Simulation summary

* TlGa3Al4I16 (P2): r2SCAN E_form -0.7 eV/atom
* WPtP (Pnma): PBEsol E_form -0.2 eV/atom
* In3O3N (R3m): r2SCAN E_form -1.3 eV/atom
* In4SbP3 (P-4m2): r²SCAN+rVV10 E_form -0.3 eV/atom
* Ti2W (P-3m1): r2SCAN E_form 0.0 eV/atom
* CsSmCdTe3 (Cmcm): r²SCAN+rVV10 E_form -1.3 eV/atom
* IrVO4 (I41md), no spin: r²SCAN+U E_form -1.7 eV/atom
* Sc7Ti2TaN10 (P-1): r2SCAN E_form -2.1 eV/atom
* pyrochlore Sm2Zr2O7: r2SCAN E_form -3.8 eV/atom [lab value: formation enthalpy -973 kcal/mol (298 K)]
* NbSi2P4 (R3m): r²SCAN+D4 E_form -0.4 eV/atom
* Y5As3 (P63/mcm): r2SCAN E_form -1.3 eV/atom
* ZrNi2B2C (P4/nmm): r2SCAN E_form -0.5 eV/atom
* Cs2SnTe3 (Pbca): r²SCAN+rVV10 E_form -0.9 eV/atom
* Ga2Te3 (I-42d): r²SCAN+rVV10 E_form -0.4 eV/atom [lab value: Ga2Te3 (F-43m): formation enthalpy -193 kJ/mol (298 K, calorimetry)]
* Cu2MgTe2 (Fdd2): r2SCAN E_form -0.3 eV/atom
* Co2AlRh3S8 (R-3m): r²SCAN+rVV10 E_form -0.7 eV/atom
* LiInGeO4 (P4122): HSE06 E_form -1.8 eV/atom
* SrCeCu2O4 (P2/m): r²SCAN+U E_form -2.4 eV/atom
* MgBe2S3 (Cc): HSE06 E_form -1.3 eV/atom
* Hf3TeS5 (P31m): r²SCAN+rVV10 E_form -1.7 eV/atom
* Os3GaAlSi3 (P-1): r2SCAN E_form -0.5 eV/atom
* MgGa2SiP4 (I-42m): r²SCAN+rVV10 E_form -0.5 eV/atom
* Ba8HfTi7O24 (I4mm): r2SCAN E_form -3.4 eV/atom
* CoGe (P-62m): r2SCAN E_form -0.1 eV/atom